Y$_{8}$AuGe$_{5}$ [I-4], neutral vacancy on the yttrium sublattice (V$_{\mathrm{Y}}$) (next to 3 Ge), relative to the pure elements, supercell of 28 atoms; PBEsol; defect formation energy 3.01 eV
Y$_{4}$AlS$_{3}$ [Cmmm], neutral vacancy on the aluminum sublattice (V$_{\mathrm{Al}}$), relative to the pure elements, supercell of 32 atoms; HSE06 (remark: doubtful: it includes the strain energy of another functional's geometry); defect formation energy 0.78 eV
LaY$_{3}$As$_{4}$ [Cmmm], neutral interstitial arsenic (As$_{\mathrm{i}}$), relative to the pure elements, supercell of 48 atoms; HSE06 (remark: doubtful: it includes the strain energy of another functional's geometry); defect formation energy 2.79 eV
Ba$_{2}$SrPd$_{4}$Sn$_{3}$ [P-4m2], neutral vacancy on the barium sublattice (V$_{\mathrm{Ba}}$), relative to the pure elements, supercell of 30 atoms; HSE06 (remark: doubtful: it includes the strain energy of another functional's geometry); defect formation energy 2.60 eV
W$_{2}$GaSi$_{3}$ [P4mm], neutral vacancy on the tungsten sublattice (V$_{\mathrm{W}}$) (next to 1 Ga and 9 Si), relative to the pure elements, supercell of 24 atoms; PBEsol; defect formation energy 3.70 eV
Ta$_{2}$Nb$_{6}$AsP$_{7}$ [Pm], neutral vacancy on the phosphorus sublattice (V$_{\mathrm{P}}$) (site 2 of 7), relative to the pure elements, supercell of 32 atoms; SevenNet-0 (machine-learned potential); defect formation energy 2.87 eV
InGa$_{2}$Al$_{3}$P$_{6}$ [P3m1], neutral antisite aluminum on the indium sublattice (Al$_{\mathrm{In}}$), relative to the pure elements, supercell of 48 atoms; WC (remark: doubtful: it includes the strain energy of another functional's geometry); defect formation energy -1.00 eV
AgCu2 [Fd-3m], neutral Cu vacancy, 24-atom cell, Ag-rich; r2SCAN; defect formation energy 1.00 eV
LiBaSb [P6$_{3}$/mmc], neutral vacancy on the antimony sublattice (V$_{\mathrm{Sb}}$), relative to the pure elements, supercell of 24 atoms; MACE-MPA-0 (machine-learned potential); defect formation energy 3.51 eV
ZrRhAs [P31m], neutral antisite rhodium on the zirconium sublattice (Rh$_{\mathrm{Zr}}$), relative to the pure elements, supercell of 27 atoms; PBEsol; defect formation energy 2.60 eV
BaLa$_{8}$Ir$_{4}$ [P-1], neutral nitrogen at an interstitial site (N$_{\mathrm{i}}$), relative to the pure elements, supercell of 26 atoms; HSE06 (remark: doubtful: it includes the strain energy of another functional's geometry); defect formation energy -1.40 eV
Ge$_{3}$P$_{4}$ [P-43m], neutral antisite germanium on the phosphorus sublattice (Ge$_{\mathrm{P}}$), supercell of 28 atoms, under germanium-rich conditions; rSCAN (remark: doubtful: it includes the strain energy of another functional's geometry); defect formation energy 0.90 eV
Y3Al2 [P4/mbm], neutral Y vacancy (6-fold site), 30-atom cell, Y-rich; r2SCAN+D3(BJ)-ATM; defect formation energy 3.20 eV
Ba$_{2}$YAg$_{3}$Bi$_{4}$ [P-4m2], neutral antisite yttrium on the barium sublattice (Y$_{\mathrm{Ba}}$), relative to the pure elements, supercell of 30 atoms; r2SCAN+SOC (remark: doubtful: it includes the strain energy of another functional's geometry); defect formation energy 1.86 eV
Mg$_{2}$Sc$_{2}$Au$_{3}$Zn [P-4m2], neutral vacancy on the gold sublattice (V$_{\mathrm{Au}}$) (site 3 of 3), relative to the pure elements, supercell of 32 atoms; MACE-MPA-0 (machine-learned potential); defect formation energy 1.98 eV
Hf$_{2}$GaBi$_{3}$ [P-4m2], neutral vacancy on the bismuth sublattice (V$_{\mathrm{Bi}}$) (5-fold site), relative to the pure elements, supercell of 24 atoms; r2SCAN; defect formation energy 2.35 eV
Pt$_{3}$S$_{4}$Te$_{2}$ [C2/m], neutral vacancy on the sulfur sublattice (V$_{\mathrm{S}}$), relative to the pure elements, supercell of 27 atoms; r2SCAN (remark: doubtful: it includes the strain energy of another functional's geometry); defect formation energy 1.73 eV
Ba$_{4}$SnP [P4/mmm], neutral vacancy on the tin sublattice (V$_{\mathrm{Sn}}$), relative to the pure elements, supercell of 24 atoms; PET-OMat-S (machine-learned potential); defect formation energy 2.46 eV
Cd2HgZnTe4 [Pm], neutral Te vacancy (next to 3 Cd and 1 Zn), 32-atom cell, from the pure elements; SevenNet-l3i5 (machine-learned potential); defect formation energy 2.19 eV
Mg2Rh5CoB2 [P4/mbm], neutral Co vacancy, 40-atom cell, from the pure elements; HSE06 (remark: doubtful: it includes the strain energy of another functional's geometry); defect formation energy 2.26 eV
Cd$_{2}$Zn$_{3}$S$_{3}$Se$_{2}$ [Cm], neutral vacancy on the sulfur sublattice (V$_{\mathrm{S}}$) (next to 4 Zn), relative to the pure elements, supercell of 30 atoms; r2SCAN+rVV10 (remark: doubtful: it includes the strain energy of another functional's geometry); defect formation energy 3.97 eV
Mg$_{6}$Ir [Cmcm], neutral carbon at an interstitial site (C$_{\mathrm{i}}$), supercell of 42 atoms, under iridium-rich conditions; r2SCAN; defect formation energy 1.16 eV
UNi4Zn [F-43m], neutral U-on-Zn antisite, 24-atom cell, from the pure elements; PET-OMat-S (machine-learned potential); defect formation energy 0.27 eV
CaPdNi$_{2}$ [R-3m], neutral vacancy on the calcium sublattice (V$_{\mathrm{Ca}}$) (6-fold site), relative to the pure elements, supercell of 36 atoms; r2SCAN; defect formation energy 3.56 eV